{"formula": "Y2PtSn", "sg": "Fm-3m", "xc": "r2SCAN", "E_f [eV atom⁻¹]": -0.92}
{"formula": "Y2Te3", "sg": "Fddd", "xc": "r²SCAN+rVV10", "average volume per atom [A^3/atom]": 34.7}
{"formula": "In2Sc4O9(0001) slab", "sg": "P-3c1", "xc": "r2SCAN", "specific surface energy [J/m2]": 1.54}
{"formula": "Rh2CeAs2", "sg": "P4/nmm", "xc": "r2SCAN", "net magnetization [Bohr magnetons per atom]": 0.07}
{"formula": "HfCdO3", "sg": "Pnma", "xc": "HSE06", "calculated band gap E_g [eV]": 4.05}
{"formula": "Ga4Y3", "sg": "Immm", "xc": "r2SCAN", "remark": "the magnetic order is undecided", "max. atomic moment [μ_B]": 0.13, "saturation magnetic polarisation J_s [T]": 0.05, "spin polarization ratio at the Fermi energy (absolute value) [%]": 28}
{"formula": "Y3BBr3(100) slab", "sg": "I4_132", "xc": "r2SCAN", "adsorption energy of the undissociated H2 molecule with the r²SCAN meta-GGA [eV]": -0.23}
{"formula": "Ga3Ni7(20-1) slab", "sg": "C2/m", "xc": "r2SCAN", "E_vac − E_F [eV]": 4.60}
{"formula": "IrMnHf2", "sg": "Fm-3m", "xc": "PBEsol", "B_0 [GPa]": 209}
{"formula": "ZrSrSe3", "sg": "Pnma", "xc": "HSE06 with spin-orbit coupling where it matters, at 300 K", "hole density-of-states effective mass (HSE06) [m0]": 0.43}
{"formula": "Zr6N5(131) slab", "sg": "C2/m", "xc": "the study of adsorption in HSE06+D4 (starting from r²SCAN's structures)", "energy of adsorption of hydrogen from D4-corrected HSE06 [eV]": -0.74, "energy of adsorption of chlorine from D4-corrected HSE06 [eV]": -2.57, "ΔE_H* − ΔE_Cl* at the HSE06-D4 level [eV]": 1.82}
{"formula": "Ca3Mg9Al8Si12O48", "sg": "C2", "xc": "r2SCAN", "net magnetization [Bohr magnetons per atom]": 0.00}
{"formula": "Ta4Nb3", "sg": "R-3m", "xc": "r2SCAN", "net magnetization [Bohr magnetons per atom]": 0.00}
{"formula": "LaOF(111) slab", "sg": "F-43m", "xc": "r2SCAN", "remark": "may be polar", "specific surface energy [J/m2]": 0.96}
{"formula": "tetradymite-type Bi2Te2Se", "sg": "R-3m", "xc": "r²SCAN+D4", "exfoliation energy (E_exf) [meV Å⁻²]": 15.2, "exfoliation energy without dispersion correction [meV Å⁻²]": 4.79}
{"formula": "ordered Hf0.5Zr0.5Os(211) slab", "sg": "Fm-3m", "xc": "r2SCAN", "specific surface energy [J/m2]": 2.91}